First-principles data

amorphous indium zinc oxide with an atomic In:Zn ratio of 1:1, H atom (neighbours In at 1.97 Å (which has 5 O), In at 1.98 Å (5 O); nearest O at 2.56 and 2.79 Å) at an O vacancy holding one H (charge +1; as H on metal; the missing O was bonded to 4 In; nearest metals In at 2.1 Å, In at 2.1 Å, In at 2.4 Å, In at 2.5 Å and In at 3.6 Å) / DFT-r2SCAN (remark: such values missed their lab check, which had only other elements; a learned potential made the glass) / ²H quadrupolar coupling constant (C_Q) 0.047 MHz / quadrupolar asymmetry parameter ηQ 0.23